Computed values

formula; system; theory; result
gas-phase protolysis SiH(N(CH3)2)3 + HCOOH → SiH(N(CH3)2)2(OCHO) + HN(CH3)2; -; ωB97X-D3(BJ); "length of the new silicon–oxygen bond in the first reaction product 1.71 Å; BO_Mayer(Si–O) of the new bond in product 1 0.98; charge on Si in the first product from Hirshfeld population analysis 0.46 e; length of the newly formed H–N bond in the second product 1.01 Å; H-N Mayer BO (bond formed, product 2) 0.98"
intermediate of the gas-phase ligand exchange Si(OCH3)4 + SiH3N(CH3)2 → Si(N(CH3)2)(OCH3)3 + SiH3OCH3; S = 0, new bonds formed and old bonds not yet broken; ωB97X-D3(BJ); "d(Si–O) for the bond broken by the reaction 1.85 Å; Si-O Mayer bond order (bond broken by the reaction) 0.69; d(Si–N) for the bond broken by the reaction 1.89 Å; Si-N Mayer bond order (bond broken by the reaction) 0.74; Si-N bond distance (bond that forms during the reaction) 1.88 Å; Mayer bond index of the Si-N bond that the reaction creates 0.73"
TS3 for Si–O cleavage by HF in the SiO2 cluster model Si(OH)F2-OSiH3 in aqueous solution; "2 further explicit waters, etchant at 1 mol/L, associative path; at this point: Si-O breaks"; B3LYP-D4/C-PCM; "Si-O bond distance (bond to the leaving group) 2.238 Å; magnitude of the imaginary wavenumber 106 cm^-1"
product complex of the gas-phase ligand exchange Rh(hfac)(CO)2 + SiH2Cl2 → RhCl(CO)2 + SiH2ClOC(CF3)(CHC(CF3)(O)); "singlet; hfac: hexafluoroacetylacetonate"; ωB97X-D3(BJ); "Si-O bond distance (bond that forms during the reaction) 1.81 Å; Mayer bond index of the Si-O bond that the reaction creates 1.42"
intermediate in the aqueous cleavage of the Si-O bond of Si(NH2)(OH)2-OSiH3 (a cluster model of silicon oxynitride) by HF with H3PO4; "3 further explicit waters, etchant at 1 mol/L, its parts already together, associative path; at this point: adduct"; B3LYP-D4/C-PCM; "Si-O bond distance (bond to the leaving group) 1.651 Å; new-bond length d(Si–F) 1.780 Å; angle between the newly formed bond and the leaving-group bond 92 degrees"
first transition state in the aqueous cleavage of the Si-O bond of Si(CH2CH2CF3)(OH)2-OSiH3 (a cluster model of a low-k film or a silane's monolayer) by HF with H3O⁺; "3 further explicit waters, etchant at 1 mol/L, its parts already together, associative path; at this point: Si-F forms and 3 H transfers"; B3LYP-D4/C-PCM; "Si-O bond distance (bond to the leaving group) 1.636 Å; magnitude of the imaginary wavenumber 175 cm^-1; d(Si–F) of the forming bond 2.166 Å; forming bond–leaving group bond angle 83 degrees"
first reaction intermediate in the hydrolytic scission of the Si–O linkage of SiF3–OSi(OH)3 (modelling SiO2) by H2O in water; "1 further explicit water, in pure water, associative path; at this point: adduct"; B3LYP-D4/C-PCM; Si-O bond distance (bond to the leaving group) 1.627 Å
third transition state in the aqueous cleavage of the Si-O bond of Si(NH2)2(OH)-OSiH3 (a cluster model of silicon oxynitride) by two HF; "3 further explicit waters, etchant at 1 mol/L, its parts already together, associative path; at this point: Si-O forms and H transfer"; B3LYP-D4/C-PCM; "Si-O bond distance (bond to the leaving group) 1.655 Å; magnitude of the imaginary wavenumber 63 cm^-1; d(Si–O) of the forming bond 2.689 Å; forming bond–leaving group bond angle 80 degrees"
the intermediate in the aqueous cleavage of the Si-O bond of Si(C(CH3)3)(OH)2-OSiH3 (a cluster model of a low-k film or a silane's monolayer) by water (helped by H3PO4); "3 further explicit waters, etchant at 1 mol/L, associative path; at this point: adduct"; B3LYP-D4/C-PCM; Si-O bond distance (bond to the leaving group) 1.915 Å
second transition state in the aqueous cleavage of the Si-O bond of Si(CH3)2-O in the ring Si(CH3)2O(SiH2O) (a cluster model of a low-k organosilicate) by acid hydrolysis with H3O⁺; "3 further explicit waters, etchant at 1 mol/L, associative path; at this point: Si-O breaks and H transfer"; B3LYP-D4/C-PCM; "Si-O bond distance (bond to the leaving group) 2.011 Å; magnitude of the imaginary wavenumber 485 cm^-1"
second transition state in the aqueous cleavage of the Si-O bond of SiF-O at a corner of the cube Si8O12, whose other corners bear H (a cluster model of SiO2) by HF; "3 further explicit waters, etchant at 1 mol/L, associative path; at this point: H transfer"; B3LYP-D4/C-PCM; "Si-O bond distance (bond to the leaving group) 1.929 Å; magnitude of the imaginary wavenumber 266 cm^-1"
first transition state of Si-O bond scission in SiF3-OSi(OH)3 (cluster model of SiO2) by acid hydrolysis with H3O⁺ in water; "1 further explicit water, etchant at 1 mol/L, associative path; at this point: Si-O forms"; B3LYP-D4/C-PCM; "Si-O bond distance (bond to the leaving group) 1.587 Å; magnitude of the imaginary wavenumber 44 cm^-1; d(Si–O) of the forming bond 2.609 Å; forming bond–leaving group bond angle 77 degrees"
intermediate 2 for water attack cleaving the Si–O bond of SiF3–OSiH3, a cluster model of SiO2, in aqueous solution; "6 further explicit waters, in pure water, associative path; at this point: adduct"; B3LYP-D4/C-PCM; Si-O bond distance (bond to the leaving group) 1.669 Å
second transition state in the aqueous cleavage of the Si-O bond of SiF3-OHf(OH)3 (a cluster model of a silicate of Hf) by HF2⁻; "3 further explicit waters, etchant at 1 mol/L, associative path; at this point: Si-F forms and H transfer"; B3LYP-D4/C-PCM; "Si-O bond distance (bond to the leaving group) 1.644 Å; magnitude of the imaginary wavenumber 162 cm^-1; d(Si–F) of the forming bond 2.513 Å; forming bond–leaving group bond angle 80 degrees"
third transition state in the aqueous cleavage of the Si-O bond of SiF3-OZr(OH)3 (a cluster model of a silicate of Zr) by F⁻; "3 further explicit waters, etchant at 1 mol/L, associative path; at this point: Si-O forms and H transfer"; B3LYP-D4/C-PCM; "Si-O bond distance (bond to the leaving group) 1.702 Å; magnitude of the imaginary wavenumber 91 cm^-1; d(Si–O) of the forming bond 2.953 Å; forming bond–leaving group bond angle 73 degrees"
first saddle point on the reaction path for Si–O bond breaking by water with NH3 assistance in the water-solvated SiO2 model cluster Si(OSiH3)3-OH; "3 further explicit waters, etchant at 1 mol/L, associative path; at this point: Si-O forms"; B3LYP-D4/C-PCM; "Si-O bond distance (bond to the leaving group) 1.632 Å; magnitude of the imaginary wavenumber 105 cm^-1; d(Si–O) of the forming bond 2.222 Å; forming bond–leaving group bond angle 86 degrees"
second transition state in the aqueous cleavage of the Si-O bond of Si(NH2)3-OSiH3 (a cluster model of silicon oxynitride) by H2PO4⁻; "3 further explicit waters, etchant at 1 mol/L, associative path; at this point: H transfer"; B3LYP-D4/C-PCM; "Si-O bond distance (bond to the leaving group) 1.665 Å; magnitude of the imaginary wavenumber 965 cm^-1"
fourth transition state in the aqueous cleavage of the Si-O bond of SiF3-OTi(OH)3 (a cluster model of a silicate of Ti) by water (helped by H3PO4); "3 further explicit waters, etchant at 1 mol/L, associative path; at this point: Si-O breaks and H transfer"; B3LYP-D4/C-PCM; "Si-O bond distance (bond to the leaving group) 2.363 Å; magnitude of the imaginary wavenumber 97 cm^-1"
fourth intermediate in the aqueous cleavage of the Si-O bond of SiF3-OAl(OH)3⁻ (a cluster model of a silicate of Al) by water (helped by H3PO4); "3 further explicit waters, etchant at 1 mol/L, associative path; at this point: adduct"; B3LYP-D4/C-PCM; Si-O bond distance (bond to the leaving group) 1.810 Å
the third transition state in the aqueous cleavage of the Si-O bond of Si(OH)2F-OH by H3PO4 with H3O⁺; "3 further explicit waters, etchant at 1 mol/L, its parts already together, associative path; at this point: Si-O breaks"; B3LYP-D4/C-PCM; "Si-O bond distance (bond to the leaving group) 2.301 Å; magnitude of the imaginary wavenumber 142 cm^-1"
second transition state in the aqueous cleavage of the Si-O bond of SiF2-O in the ring SiF2O(SiH2O) (a cluster model of strained SiO2) by H3PO4; "3 further explicit waters, etchant at 1 mol/L, associative path; at this point: 2 H transfers"; B3LYP-D4/C-PCM; "Si-O bond distance (bond to the leaving group) 1.761 Å; magnitude of the imaginary wavenumber 521 cm^-1"
the intermediate in the aqueous cleavage of the Si-O bond of Si(GeH3)3-OH (a cluster model of SiGe) by HF; "3 further explicit waters, etchant at 1 mol/L, associative path; at this point: adduct"; B3LYP-D4/C-PCM; "Si-O bond distance (bond to the leaving group) 1.718 Å; new-bond length d(Si–F) 1.839 Å; angle between the newly formed bond and the leaving-group bond 87 degrees"
third intermediate along the aqueous H3PO4 etching pathway of SiO2, modeled as Si-O bond cleavage in the SiF3-OSi(OH)3 cluster; "1 further explicit water, etchant at 1 mol/L, associative path; at this point: adduct"; B3LYP-D4/C-PCM; Si-O bond distance (bond to the leaving group) 1.948 Å
third transition state in the aqueous cleavage of the Si-O bond of SiF3-OZr(OH)3 (a cluster model of a silicate of Zr) by HF; "3 further explicit waters, etchant at 1 mol/L, associative path; at this point: Si-O forms"; B3LYP-D4/C-PCM; "Si-O bond distance (bond to the leaving group) 1.715 Å; magnitude of the imaginary wavenumber 64 cm^-1; d(Si–O) of the forming bond 2.908 Å; forming bond–leaving group bond angle 73 degrees"
transition state of the gas-phase ligand exchange Ti(CH3CH(CH3)O)4 + SiH2Cl2 → Ti(CH3CH(CH3)O)3Cl + SiH2ClOCH(CH3)2; on the singlet potential energy surface; ωB97X-D3(BJ); "bond-forming Si···O distance 1.83 Å; Mayer bond index for the forming Si-O bond 0.69"
the third transition state in the aqueous cleavage of the Si-O bond of Si(OH)2F-OSi(OH)3 (a cluster model of SiO2) by H3PO4; "6 further explicit waters, etchant at 1 mol/L, associative path; at this point: Si-O breaks"; B3LYP-D4/C-PCM; "Si-O bond distance (bond to the leaving group) 2.235 Å; magnitude of the imaginary wavenumber 94 cm^-1"
second transition state in the aqueous cleavage of the Si-O bond of Si(C(CH3)3)(CH3)2-OSiH3 (a cluster model of a silylated oxide or low-k film) by OH⁻; "3 further explicit waters, etchant at 1 mol/L, associative path; at this point: Si-O breaks"; B3LYP-D4/C-PCM; "Si-O bond distance (bond to the leaving group) 2.234 Å; magnitude of the imaginary wavenumber 108 cm^-1"
second transition state in the aqueous cleavage of the Si-O bond of Si(OH)3-OH by H3PO4; "no further explicit waters, etchant at 1 mol/L, associative path; at this point: Si-O breaks"; B3LYP-D4/C-PCM; "Si-O bond distance (bond to the leaving group) 2.657 Å; magnitude of the imaginary wavenumber 56 cm^-1"
third transition state in the aqueous cleavage of the Si-O bond of Si(OH)3-OB(OH)3⁻ (a cluster model of borosilicate glass) by HF with H3PO4; "3 further explicit waters, etchant at 1 mol/L, its parts already together, associative path; at this point: Si-O breaks"; B3LYP-D4/C-PCM; "Si-O bond distance (bond to the leaving group) 2.303 Å; magnitude of the imaginary wavenumber 106 cm^-1"
the first transition state in the aqueous cleavage of the Si-O bond of Si(OSiH3)(OH)2-OSiH3 (a cluster model of SiO2) by HF2⁻; "6 further explicit waters, etchant at 1 mol/L, associative path; at this point: Si-F forms"; B3LYP-D4/C-PCM; "Si-O bond distance (bond to the leaving group) 1.645 Å; magnitude of the imaginary wavenumber 116 cm^-1; d(Si–F) of the forming bond 2.079 Å; forming bond–leaving group bond angle 85 degrees"
third transition state in the aqueous cleavage of the Si-O bond of SiF3-OHf(OH)3 (a cluster model of a silicate of Hf) by water; "3 further explicit waters, in pure water, associative path; at this point: Si-O forms"; B3LYP-D4/C-PCM; "Si-O bond distance (bond to the leaving group) 1.773 Å; magnitude of the imaginary wavenumber 77 cm^-1; d(Si–O) of the forming bond 3.039 Å; forming bond–leaving group bond angle 81 degrees"
1st TS for Si-O cleavage with HF2⁻(aq) as the etching species and the Si(OH)3-OSi(OH)2F cluster standing in for SiO2; "3 further explicit waters, etchant at 1 mol/L, associative path; at this point: Si-F forms"; B3LYP-D4/C-PCM; "Si-O bond distance (bond to the leaving group) 1.636 Å; magnitude of the imaginary wavenumber 195 cm^-1; d(Si–F) of the forming bond 2.268 Å; forming bond–leaving group bond angle 84 degrees"